According to PBEsol, the (110) Bi2SeO6 surface [Ccce, no. 68] (film 10.7 angstroms in thickness) has a VBM depth below vacuum of 6.6 eV.